Calculated properties

* Pt<sub>2</sub>Ni<sub>9</sub>Co [P4/mmm, No. 123]: r2SCAN n(Co 3d) per atom summed over filled states 7.7, centroid of the occupied Co 3d PDOS (E<sub>F</sub> = 0) -3.20 eV, n(Ni 3d) per atom summed over filled states 8.8, centroid of the occupied Ni 3d PDOS (E<sub>F</sub> = 0) -2.31 eV, n(Pt 5d) per atom summed over filled states 9.1, centroid of the occupied Pt 5d PDOS (E<sub>F</sub> = 0) -3.99 eV